We ran DFT-r2SCAN on an O vacancy with added H and OH near the interface of GeO2 on Ge(001) (within non-crystalline GeO$_2$, 0.4 Å from interface no. 1) (remark: one site in one model; one charge is only metastable; a lower structure may be missing; the same calculation in HSE06 missed its lab check) and found that its Fermi energy relative to the Ge VBM at which charge states +2 and +1 are equally stable is 0.58 eV, its Fermi energy relative to the Ge VBM at which charge states +2 and 0 are equally stable is -0.35 eV and its Fermi energy relative to the Ge VBM at which charge states +1 and 0 are equally stable is -1.29 eV.

When H interstitial close to the Ge(001)/Al$_2$O$_3$ interface (upper (001) Ge/Al$_2$O$_3$ face, interface 1, 3.9 Å into Ge, bonded to 2 Ge (charge +1) or 1 Ge (charge -1)) is calculated with DFT-r2SCAN (remark: one site in one model; the same calculation in HSE06 missed its lab check), the Fermi energy relative to the Ge VBM at which charge states +1 and -1 are equally stable is 0.14 eV.